Computed values

formula; theory; remark; result
R-3c Ga2O3(01-12) on Pna21 MgSiN2(010); r2SCAN+rVV10 with HSE06 band edges; -; "valence band offset Ev(Ga₂O₃) − Ev(MgSiN₂) -0.889 eV; conduction band offset Ec(Ga₂O₃) − Ec(MgSiN₂) -1.84 eV"
cubic CuBr(110)/α-CdP₂(100) heterojunction; r2SCAN+rVV10 with HSE06 band edges; -; "valence band offset Ev(CuBr) − Ev(CdP₂) -0.224 eV; conduction band offset Ec(CuBr) − Ec(CdP₂) -0.154 eV"
HfO₂/Pt₃Sb interface; r2SCAN with HSE06 band edges; "a learned potential made the glass; doubtful"; barrier height ΦBp 3.08 eV
cubic BaO(100)/cubic CsBr(100) heterojunction; r2SCAN+rVV10 with HSE06 band edges; -; "valence band offset Ev(BaO) − Ev(CsBr) 0.775 eV; conduction band offset Ec(BaO) − Ec(CsBr) -1.56 eV"